When C15 V2Ta (+1.6% biaxial strain in (111), no Poisson relaxation) is calculated with HSE06, the density of states N(E) averaged over approximately EF ± 0.2 eV is 1.244 states/eV per atom, the strain energy per atom is 9.571 meV per atom and the mean in-plane stress (negative in compression) is 6.557 GPa.
We ran r2SCAN on Ca2Ga3Al (space group Cm) and found that its density of states N(E) averaged over approximately EF ± 0.2 eV is 0.291 states/eV per atom, its Drude ħω_p (rms average over x, y and z) is 3.271 eV and its product of resistivity and electron mean free path, averaged over directions is 28.62 10⁻¹⁶ Ω m².
When cubic LaNa3O3 (space group Pm-3m) is calculated with r2SCAN0, the theoretical bandgap is 3.21 eV.
We ran r2SCAN on monoclinic InTlRb2O4 (space group P2/m) (under biaxial strain of +2% in the (010) plane) and found that its lattice parameter along the a axis is 6.040 angstrom, its lattice constant b is 3.362 angstrom, its c is 6.832 angstrom, its mass density is 6.939 g/cc, its nearest-neighbor distance averaged over all atoms is 2.418 angstrom and its shortest center-to-vertex distance in the In coordination polyhedron is 2.240 angstrom.
We ran LAK on hexagonal Nb5C2N3 (space group P-6m2) and found that its ΔHf is -0.88 eV/atom.
We ran PBEsol on rhombohedral Zn4MgSe3Te2 (space group R3m) (under biaxial strain of +1% in the (0001) plane) and found that its strain energy per atom is 1.595 meV per atom and its mean in-plane stress (negative in compression) is 0.992 GPa.
When trigonal Pt2TiS2Se4 (space group P3m1) is calculated with vdW-DF-cx, the V/N is 20.2 Å3/atom.
We ran PET-OMat-S (machine-learned potential) on Ni2MnCu (space group C2/c) (remark: not the ground state; doubtful: the cell and its end members may not have kept one structure) and found that its E_mix (ref. NiCu and NiMn, both Pmmn) is -4.463 meV per atom.
When trigonal ZnHg2 (space group P-3m1) is calculated with WC, the density of states N(E) averaged over approximately EF ± 0.2 eV is 0.310 states/eV per atom.
We ran PET-OMat-S (machine-learned potential) on orthorhombic Zn2Cd3Se2Te3 (space group Imm2) (under biaxial strain of -1% in the (010) plane) and found that its wavenumber of the lowest-lying optical phonon at the Brillouin zone centre (negative if imaginary) is 30.15 1/cm.
When orthorhombic Au2Rb2Se3S (space group Amm2) is calculated with PBEsol, the ΔHf is -0.58 eV/atom.
We ran HSE06 on beta-tungsten (under biaxial strain of +1.5% in the (001) plane) and found that its wavenumber of the lowest-lying optical phonon at the Brillouin zone centre (negative if imaginary) is 93.36 1/cm.
We ran r2SCAN+D3(BJ)-ATM on monoclinic GaYN2 (space group P2/m) (using the ScGaN2 cell parameters) and found that its theoretical bandgap is 1.45 eV.
We ran PBEsol on tetragonal AlYO2S (space group P4mm) (using the BiAlO2S cell parameters) and found that its theoretical minimum direct band gap is 3.093 eV.
When tetragonal Li3PO4 (lithium phosphate) (space group I-42m) is calculated with PBEsol, the bulk modulus B0 is 76 GPa.
When tetragonal Ga2MgSiN4 (space group I-42m) (at 9 GPa) is calculated with r2SCAN+D3(BJ), the V/N is 10.4 Å3/atom.
When trigonal Zr2C (dizirconium carbide) (space group P-3m1) (using the Nb2C cell parameters) is calculated with r2SCAN, the nearest-neighbor distance averaged over all atoms is 2.210 angstrom and the average of the 3 shortest interatomic distances from the Zr site is 2.210 angstrom.
We ran PBEsol on orthorhombic InCu2La2 (space group Immm) and found that its ΔHf is -0.31 eV/atom.
We ran PBEsol on orthorhombic HgCa2F6 (space group Immm) (under biaxial strain of +2.4% in the (001) plane) and found that its V/N is 13.9 Å3/atom.
We ran HSE06 on BeZn4Se4Te (space group Cm) and found that its theoretical bandgap is 2.26 eV.
We ran HSE06 on monoclinic SnHgLi2TeSe3 (space group Cm) and found that its theoretical minimum direct band gap is 1.451 eV and its orientationally averaged effective hole mass (harmonic average) is 0.396 m_0.
When trigonal ZnCd3S4 (space group P3m1) is calculated with evGW0@r2SCAN, the theoretical bandgap is 2.44 eV.
When MgHg6Te7 (space group R3m) (+1.6% uniaxial strain along [0001]) is calculated with r2SCAN, the mean transverse normal strain is -0.434 %.
When cubic TlAuYLi (space group F-43m) is calculated with PBEsol, the V/N is 19.7 Å3/atom.